Be3HgTe4 (P-43m)
functional: PBEsol
conduction-band effective mass: 0.14 m₀

In3GaSb4 (Amm2, no. 38)
functional: HSE06
conduction-band effective mass: 0.02 m₀

Rb2PdBrCl2I (Amm2, no. 38)
functional: PBEsol
conduction-band effective mass: 0.67 m₀

FrCuO (Cmcm, no. 63)
functional: HSE06
conduction-band effective mass: 0.79 m₀

Mg2SbPO6 (Cmcm, no. 63)
functional: r²SCAN
conduction-band effective mass: 0.88 m₀

Na2CdSiSeS3 (Cm)
functional: HSEsol
conduction-band effective mass: 0.27 m₀

AgCuHgSiS4 (I-4, no. 82)
functional: r2SCAN+D3(BJ)-ATM
conduction-band effective mass: 0.17 m₀

Y2CBr2 (R-3m, no. 166), freestanding sheet, thickness 1 layer
functional: HSE06+D3
conduction-band effective mass: 0.37 m₀

GaAlSe3 (C2/m, no. 12), freestanding sheet, 2 layers thick
functional: GAM
conduction-band effective mass: 0.22 m₀

CaPb2Br6 (C2/m, no. 12)
functional: LDA
conduction-band effective mass: 0.53 m₀

Hg2Zn8S2Te7Se (C2, no. 5)
functional: PBEsol
conduction-band effective mass: 0.06 m₀

Sc2Ga3AlN6 (C2/m)
functional: r²SCAN
conduction-band effective mass: 0.60 m₀

NaLiInGaS4 (I-4, no. 82)
functional: PBEsol+D3
conduction-band effective mass: 0.31 m₀

BeZnTe2 (I-42d, no. 122)
functional: r²SCAN
conduction-band effective mass: 0.35 m₀

YInN2 (Pmmm)
functional: HSE06
conduction-band effective mass: 0.19 m₀

HfZr3N4O2 (Amm2, no. 38)
functional: mTASK
remark: doubtful
conduction-band effective mass: 0.35 m₀